Computed values

With HSE06, we obtain for oxygen vacancy with incorporated chlorine near the interface between amorphous La$_2$O$_3$ and the amorphous SiO$_2$ beneath it (depth in a-La$_2$O$_3$ = 0.5 Å, relative to interface 1) (remark: one site in one model; its depth differs with its charge) a total spin magnetic moment (q = 0) of 1 μB, a d$_{min}$ of the Cl atom (bond to La, q = 0) of 2.878 angstrom, a q$_{IAO}$(Cl), charge state 0 of -0.36 e and a Hirshfeld spin moment of the Si atom carrying the most spin, charge state 0 of 0.67 μB.
Calculations on the band of the rock of CH3 bonded to Si (mixed with the rock of CH3 bonded to Mo and Si; the higher in wavenumber of 2 such; one mode per cell) at the reacting site before the step F* + SiMe3* → SiMe3F (earlier: SiMe3F dissociates at its bond to F) on Mo(110) with no preadsorbed species (A$_{cell}$ = 1.1 nm²) with rev-vdW-DF2 (remark: not checked against measurements) yield an integrated IR absorption intensity per cell, polarised along the surface normal of 0.2 km/mol.
With HSE06-D3(BJ)//r2SCAN+rVV10, we obtain for the etch step (*O)SiF3 + HF(g) + NH3(g) → *OH + NH3(g) + SiF4(g) (HF breaking the last Si-O back bond, with NH3 as the proton's relay; once the site has reacted with 2 HF) on amorphous SiO2 with 1.4 free OH per nm² (at the Si that starts bonded to F at 1.56, F at 1.57, F at 1.58 and O at 1.59 Å, whose 1.59 Å bond breaks, 1.45 nm² cell) (remark: one patch of a glass that a learned potential made; one site of one small amorphous model; the surface is metastable, as it has a lower form) a calculated thin-slab bandgap (before the etch step, surface states included) of 6.79 eV, a highest occupied level of the slab relative to the vacuum level before reaction of -8.91 eV, an energy of the lowest unoccupied state of the initial slab, referenced to vacuum of -2.13 eV, a calculated E$_{LUMO}$ − E$_{HOMO}$ of the reacted thin slab (surface states counted, any gas product removed) of 6.77 eV, a highest occupied energy level of the slab relative to vacuum after the reaction step and removal of any gaseous product of -8.54 eV and a lowest unoccupied eigenvalue of the reacted slab, referenced to the vacuum level, with no gas-phase products present of -1.77 eV.
With PBEsol on HSE06 geometries, we obtain for Ir on In's site in bixbyite In2O3 (Ia-3) (charge +2, spin 1, on the In site with 6 O at a mean 2.18 Å, about Ci symmetry, nucleus: O with 1 Ir at 2.02 Å and 3 In at 2.22 to 2.28 Å, 2.02 Å from the atom with the most spin, mean of 2 alike) an a$_{iso}$(¹⁷O) of -0.72 MHz, an electron–nuclear dipolar coupling constant T for ¹⁷O (A∥ = A$_{iso}$ + 2T) of -2.14 MHz, a ¹⁷O quadrupolar coupling constant C$_Q$ of -4.67 MHz and a Voronoi spin population of the atom of 0.028 electrons.
With HSE06, we obtain for substitutional silicon (Si_Al) near the interface in an amorphous Al$_2$O$_3$-on-SiO$_2$ stack, both layers amorphous (1.7 Å into the amorphous Al2O3 from interface 2, at a site bonded to 4 O, Fermi level at the VBM of amorphous Al2O3, against Si and fcc Al) (remark: one site in one model; includes a wider rearrangement of the stack; not converged with the cell's size; an unsure charge correction; a hybrid's energy for a metal is a doubtful reference; not checked against measurements) a ΔH$_f$ (q = -1) of 6.68 eV.
Calculations on a Zn atom (bonded to 4 O at 1.92 to 2.04 Å) in amorphous ternary oxide containing gallium and zinc in a mole ratio of 5 to 1 (pristine structure from quench run 7) with r2SCAN with semicore states (remark: such values missed their lab check; a learned potential made the glass) yield a C_Q(⁶⁷Zn) of -18.7 MHz.
With r2SCAN+rVV10 on rev-vdW-DF2 geometries, we obtain for an ordered monolayer of the carboxylic acid C12H24O3 (R-COOH → RCOO* + ½ H2, R = 11-hydroxyundecyl) on bare (110)-oriented tantalum surface (remark: not checked against measurements; a small difference, which magnifies errors; at one density or more, a carboxylate has bent over, and binds through its carbon too) a ΔE$_{rxn}$ per additional molecule for a coverage change from 3.72 to 4.35 nm⁻² (exothermic if negative) of -3.4 eV and a ΔE$_{rxn}$ per additional molecule for a coverage change from 4.35 to 5.21 nm⁻² (exothermic if negative) of -3.5 eV.
Calculations on an N atom (bonded to 1 Si at 1.72 Å and 5 Ti at 2.16 to 2.66 Å; 3.0 Å from the defect's centre; 0.5 Å outside the electrode's outer plane) at an N vacancy (in the electrode's outer plane) in a stack of amorphous SiO$_2$ layer between (001)-oriented TiN electrodes with an additional 1.7 oxygen atoms per square nanometre with LAK ΔSCF on r2SCAN geometries (remark: atoms' shifts narrowly missed their lab check; one small model of the interface) yield a N 1s BE shift vs. the same atom without the defect of 0.22 eV.
With HSE06, we obtain for $\mathrm{Mn_{Si}}$ in zinc-blende SiC (total spin moment of 4 μB in the -1 charge state and 5 μB in the -2 charge state) a generalized coordinate change ΔQ, charge states -1/-2 of 0.79 amu^½ Å and a largest shift in atomic position between the relaxed -1 and -2 charge states of 0.07 angstrom.
With HSE06, we obtain for the $\mathrm{Hf_{Al}}$-$\mathrm{H_{i}}$ complex in α-Al$_2$O$_3$ (charge -1, spin 1/2, about C1 symmetry, nucleus: O with 3 Al at 1.83 to 1.88 Å and 1 Hf at 2.07 Å, 2.07 Å from the atom with the most spin) an a$_{iso}$(¹⁷O) of 0.79 MHz, an electron–nuclear dipolar coupling constant T for ¹⁷O (A∥ = A$_{iso}$ + 2T) of -5.89 MHz, a ¹⁷O quadrupolar coupling constant C$_Q$ of 2.43 MHz, an asymmetry of the EFG tensor of 0.38, a Voronoi spin population of the atom of 0.059 electrons and a p-orbital spin population in the atom's PAW sphere of 0.014 electrons.
With r2SCAN ΔSCF on HSE06+D3(BJ) geometries, we obtain for an O atom (bonded to 3 Hf at 2.03 to 2.19 Å; 4.4 Å from the defect's centre; 6.6 Å into the amorphous HfO2 from the interface) at an O vacancy (charge +2; 5.1 Å into the amorphous HfO2 from the interface) in a stack of amorphous HfO2 on monolayer MoS2 (remark: atoms' shifts narrowly missed their lab check; one small model of the interface; includes a wider rearrangement of the stack) an O 1s BE shift vs. the same atom without the defect of 0.90 eV.
Calculations on the gas-phase dissociative ionization e⁻ + Co(CO)(NO)(py) → Co(NO)(py) + CO⁺ + 2 e⁻ (py: pyridine) with PBE0-D3(BJ)//ωB97X-D3(BJ) (remark: not checked against measurements; the double hybrid and the other functionals disagree) yield a minimum energy thermochemically required for the reaction at 0 K of 15.35 eV.
Calculations on the reaction O(surface) + H2S(g) → S(surface) + H2O(g) on initially bare rutile TiO2(110), after replacing 3.5 O per nm² by S (A = 1.15 nm² per surface cell) with r2SCAN+rVV10 (remark: not checked against measurements; sensitive to the slab's thickness) yield an integral reaction energy at this coverage, averaged from zero coverage of 0.61 eV and an average reaction energy from 2.6 per nm² to this coverage of 0.51 eV.
With HSE06, we obtain for the $\mathrm{S_{O}}$-$\mathrm{W_{Hf}}$ complex in monoclinic HfO$_2$ (P2$_1$/c) (charge 0, spin 1, on the O site with 3 Hf at a mean 2.08 Å, about C1 symmetry, nucleus: Hf with 7 O at 2.04 to 2.26 Å, 3.35 Å from the atom with the most spin) a Voronoi spin population of the atom of 0.004 electrons and an atomic d spin population ρ$_d$ (PAW sphere) of 0.004 electrons.
With PBE0-D3(BJ)/SMD//B3LYP-D4, we obtain for the aqueous cleavage of the Si-O bond of Si(OH)3-OH by acid hydrolysis with H3O⁺ (4 further explicit waters, etchant at 1 mol/L, associative path) (remark: this method missed its lab check; probably too high, as the hydronium must stay beside the bond) a Gibbs energy change ΔG for forming the prereaction complex from the separated reactants at 25 °C of 22.5 kJ/mol, a ΔG(INT) vs. separated reactants (adduct, 25 °C) of 63.4 kJ/mol, a ΔG$_{TS2}$ (Si-O breaking + 2 H transfers, T = 25 °C, relative to the free reactants) of 67.4 kJ/mol and a relative Gibbs energy of the post-reaction complex (25 °C, separated reactants as zero) of 13.5 kJ/mol.
With PBEsol ΔSCF on r2SCAN+rVV10 geometries, we obtain for a surface N atom (bonded to 2 H and Si, and to Zr of the adsorbate; 0.1 Å above the adsorbate-free surface's top heavy atom) beside the adsorbed product of the step N-Zr(NEtMe)3* + NH3 → N-Zr(NH2)(NEtMe)2* + HNEtMe (earlier: Zr(NEtMe)4 binds at N-H and loses NEtMe as HNEtMe) on NH$_2$/NH-terminated β-Si$_3$N$_4$(0001) with 6.0 NH$_2$ nm⁻² and 6.0 NH nm⁻² (surface concentration Γ = 0.67 nm⁻²) (remark: its lab check passed, but had no case like this; the product may have lower forms) a N 1s binding energy (referenced to the vacuum level of the adsorbate-free surface, calibrated to one measured line) of 402.51 eV and a binding energy offset of the nitrogen 1s photoemission peak from the substrate's own peak of 1.96 eV.